DFT-PBEsol run on Ge7Si4C (Cm), neutral antisite Si on the Ge sublattice (Si_Ge) (site 4 of 7), 36-atom cell, from the pure elements finished: formation energy = -0.31 eV
DFT-HSE06 run on Au2InSn (R3m), (11-20) facet, 7.9 Å film (remark: doubtful: it includes the strain energy of another functional's geometry) finished: surface energy = 0.44 J/m2
DFT-r2SCAN run on Cd3HgS3Se (Cm), (010) facet, 10.4 Å film finished: surface energy = 0.34 J/m2
DFT-PBEsol run on RbK2Cl3 (Immm), Ba atom occupying a K lattice site (Ba_K), 10% Ba finished: calculated widest gap near the Fermi level = 4.785 eV, calculated gap between filled and empty levels = 0.000 eV